According to DFT (PBEsol), the Sc-Hf-Ti compound ScHf4Ti [Amm2, No. 38] (-1.2% (100) biaxial strain) has a frequency of the lowest Γ-point optical mode (negative values denote imaginary frequencies) of 86.73 cm^-1.

According to DFT (PBEsol), ZrCu3S4 (zirconium copper sulfide) [I-42m, No. 121] has a frequency of the lowest Γ-point optical mode (negative values denote imaginary frequencies) of 26.70 cm^-1.

At the HSE12s level, orthorhombic nickel germanide (-3% (001) biaxial strain) shows a frequency of the lowest Γ-point optical mode (negative values denote imaginary frequencies) of 104.9 cm^-1.

According to DFT (PBEsol), Zr2P2O [C2/m] (-1% biaxial strain in the (100) plane) has a frequency of the lowest Γ-point optical mode (negative values denote imaginary frequencies) of 106.7 cm^-1.

At the DFT (PBEsol) level, Mg2AlGa3O8 (magnesium aluminum gallium oxide) [R-3m, No. 166] shows a frequency of the lowest Γ-point optical mode (negative values denote imaginary frequencies) of 133.1 cm^-1.

At the HSE06 hybrid DFT level, L12 trinickel aluminide (+1.6% (001) biaxial strain) shows a frequency of the lowest Γ-point optical mode (negative values denote imaginary frequencies) of 205.6 cm^-1.

At the PET-OMAD-S (machine-learned potential) level, La2Cu2GeSn [P-6m2, No. 187] shows a frequency of the lowest Γ-point optical mode (negative values denote imaginary frequencies) of -48.29 cm^-1.

At the PET-OMAD-S (machine-learned potential) level, HgZn2Te3 (mercury zinc telluride) [P3m1, No. 156] (+3.6% shear deformation between [1-100] and [11-20]) shows a frequency of the lowest Γ-point optical mode (negative values denote imaginary frequencies) of 22.27 cm^-1.

At the HISS level, the Zr-Ru-Co compound Zr2RuCo3 [R-3m, No. 166] (remark: doubtful: the cells may be in different spin or electronic states, so their differences needn't come from the stated change) shows a frequency of the lowest Γ-point optical mode (negative values denote imaginary frequencies) of 75.53 cm^-1.

At the r2SCAN meta-GGA level, sodium lutetium sulfide [R-3m, No. 166] (+3% (0001) biaxial strain) shows a frequency of the lowest Γ-point optical mode (negative values denote imaginary frequencies) of 115.4 cm^-1, a mean electronic dielectric constant ε_∞ of 4.764, a mean long-wavelength refractive index of 2.183 and a birefringence Δn (n_e − n_o) of -0.288.

According to DFT (PBEsol), In3Al2P2Sb3 [R3m, No. 160] (in the unit cell of In3Al2As2Sb3) has a frequency of the lowest Γ-point optical mode (negative values denote imaginary frequencies) of 27.43 cm^-1.

According to DFT (PBEsol), the Sc-Rh-Zn compound ScRhZn2 [I4/mmm, No. 139] has a frequency of the lowest Γ-point optical mode (negative values denote imaginary frequencies) of 141.3 cm^-1, a phonon resistivity ρ_ph perpendicular to c at room temperature of 14.67 μΩ cm, a phonon resistivity ρ_ph parallel to c at room temperature of 19.83 μΩ cm, an electron-phonon interaction constant lambda of 0.331 and an electronic MFP λ_e (T = 300 K) of 8.488 nm.

At the SevenNet-l3i5 (machine-learned potential) level, TaNi2Cu [I-4m2] shows a frequency of the lowest Γ-point optical mode (negative values denote imaginary frequencies) of 138.1 cm^-1.

At the N12 level, CdHgSeTe [Pm, No. 6] (+1.6% uniaxial deformation along [001]) shows a frequency of the lowest Γ-point optical mode (negative values denote imaginary frequencies) of 24.24 cm^-1.

At the r²SCAN+D3(BJ) level, sulfur mononitride [P21/c, No. 14] (external pressure of 3 GPa) (remark: doubtful: a label or description may not fit the structure that was computed) shows a frequency of the lowest Γ-point optical mode (negative values denote imaginary frequencies) of 115.7 cm^-1.

At the DFT (PBEsol) level, Ti2Rh [I4/mmm] (-3.6% biaxial strain in the (001) plane) shows a frequency of the lowest Γ-point optical mode (negative values denote imaginary frequencies) of 185.6 cm^-1.